| crystal | system | theory | remark | result |
|---|---|---|---|---|
| gaseous [NbI5]2 | - | PBE0-D3(BJ) | - | d_min(Nb-I), central atom to ligand 2.637 angstrom; d_max(Nb-I), center to ligand 2.923 angstrom; intrinsic atomic orbital (IAO) charge of the central Nb atom 0.75 e; Bader charge of the central Nb atom 1.81 e; internuclear distance between the central atoms 4.524 angstrom |
| non-crystalline HfO2 with 6.7 surface OH groups per square nanometer | reaction [C11H19O2]* + HfCp(NMe2)3 → NMe2* + [C11H19O2]Hf(C5H5)(NMe2)2* (HfCp(NMe2)3 = (cyclopentadienyl)tris(dimethylamido)hafnium) at a full inhibitor layer of 2,2,6,6-tetramethyl-3,5-heptanedione (enol) (bound by Hthd + OH* → C11H19O2* + H2O; 1.7 per nm²), less one molecule per cell,, 1.19 nm² periodic slab, gas held at 10 Pa | transition-state theory on optB88-vdW//r²SCAN+rVV10 | not checked against measurements; a product has no bond to the surface, and might desorb; from a constrained structure, not a true saddle; one patch of a glass that a learned potential made; with estimated vibrations | log10 of the site-normalised net rate (s⁻¹) at 150 °C, parallel reactions not considered -21.0; log10 of the site-normalised net rate (s⁻¹) at 250 °C, parallel reactions not considered -17.1; log10 of the site-normalised net rate (s⁻¹) at 350 °C, parallel reactions not considered -15.0 |
| intralayer interstitial W_i in free-standing Janus 2H WSSe monolayer | - | DFT-HSE06 | the same atoms are lower as another defect; such values missed their lab check | E(0/+) - E_VBM 0.13 eV; E_CBM - E(0/+) 2.11 eV; position of the +1/0 defect transition level relative to E_vac -5.69 eV |
| reaction AlH3(N(CH3)3)* → AlH2(N(CH3)3)* + H* on Al-terminated RuAl(100) precovered with 22.3 Ru per nm² | surface cell area 1.07 nm² | harmonic transition-state theory on RPBE//rev-vdW-DF2 | a bond is so stretched that an adsorbate may be little more than its pieces; the program warned about an electronic state; a pose with a barely broken bond is lower; an adsorbed state may be short-lived; it may split as it lands; the layer is metastable; may be too fast, as any rise to the separated fragments isn't counted | log10 k_fwd (s⁻¹) at 200 °C 11.6; log10 k_fwd (s⁻¹) at 300 °C 11.9; log10 k_fwd (s⁻¹) at 400 °C 12.1 |
| dissociation of SiH2FI into SiH2I and F in the gas phase | - | B2GP-PLYP-D3(BJ)//ωB97X-D3(BJ) | not checked against measurements | BDE at 0 K 6.35 eV |
| NiAl(110) with 1.1 chlorine atoms per square nanometre on the terrace | etch step *Ni + *Cl → NiCl(g) (the Ni is an adatom, and takes Cl from the terrace), 0.92 nm² surface cell | rev-vdW-DF2//r²SCAN+rVV10 | not checked against measurements; another form of the site takes a further ligand with no barrier; the open-shell product is less sure | overall energy barrier, desorption included (largest energy rise from any state to any later state) 3.64 eV |
| sublimation 1/2 Ga2(dmap)2(Me)4(s) → GaC7H18NO(g) | hypothetical molecular solid isotypic with the indium analogue, ordered approximant of a disordered crystal, P21/c, Z(primitive) = 4 | r²SCAN+rVV10//rev-vdW-DF2 | the same calculation in rev-vdW-DF2 missed its lab check on differences between like compounds | static energy of sublimation ΔE_sub, phonons and molecular vibrations excluded 111.9 kJ/mol; latent heat of sublimation at 298 K, estimated by subtracting 2RT from the static energy 106.9 kJ/mol |
| gas-phase reaction Ti(N(CH3)2)2Cl2 → TiH(N(CH3)2)Cl2 + CH3NCH2 | - | optB88-vdW//PBE0-D3(BJ) | not checked against measurements | molar enthalpy of reaction at 298 K 217.6 kJ/mol |